{"formula": "thermal atomic layer deposition of rhodium on Rh(100) from cyclopentadienylbis(ethylene)rhodium(I) with O2 as the co-reactant", "case": "doses: 10 Pa for 2 s then 100 Pa for 10 s, with 5 s purges", "xc": "a mean-field microkinetic model on r²SCAN+rVV10//rev-vdW-DF2 (worse than guessing on published processes)", "remark": "this model missed its lab check; the precursor already loosens a ligand as it lands; the model has no sink for the precursor's carbon, so any that stays limits growth; no sign that the precursor is stable; saturation is unsure, as dense layers rebuild the surface", "top of the ALD temperature window over a 50 to 400 °C sweep [°C]": 400}